Task: estimate the r2SCAN result for cesium peroxide in Immm, no. 71.
Answer: longest center-to-vertex distance in the O coordination polyhedron 1.511 angstrom